Simulation summary

According to BEEF-vdW on rescaled rev-vdW-DF2 geometries, a layer of atomic H on the Si-terminated Mo3Si(110) surface (10.3 H atoms/nm²) (remark: the same calculation in rev-vdW-DF2 missed its lab check on pure metals) has an E_ads per H atom (reference ½ H2 gas, exothermic < 0) of 0.00 eV.